First-principles data

r2SCAN+rVV10 with HSE06 band edges run on KI(100) [Fm-3m] deposited on HfO2(001) [Pbca] finished: valence band offset Ev(KI) − Ev(HfO2) = 1.93 eV, conduction band offset Ec(KI) − Ec(HfO2) = 0.630 eV
r2SCAN+rVV10 with HSE06 band edges run on I41/a HfGeO4(001) on Fd-3m Ge(111) finished: valence band offset Ev(HfGeO4) − Ev(Ge) = -4.15 eV, conduction band offset Ec(HfGeO4) − Ec(Ge) = 1.42 eV
HSE06 with r2SCAN's spin-orbit shift run on vertical SbI3/TiNBr heterostructure of monolayers finished: calculated band gap of TiNBr = 1.60 eV, calculated band gap of SbI3 = 2.42 eV
a dielectric-dependent hybrid with spin–orbit coupling run on β-Al0.25In0.5Ga1.25O3/β-In0.25Ga1.75O3 on β-Al0.25In0.5Ga1.25O3(001) finished: conduction band offset Ec(β-In0.25Ga1.75O3) − Ec(β-Al0.25In0.5Ga1.25O3) = -0.0641 eV, calculated band gap of β-Al0.25In0.5Ga1.25O3 = 4.53 eV, calculated band gap of β-In0.25Ga1.75O3 = 4.58 eV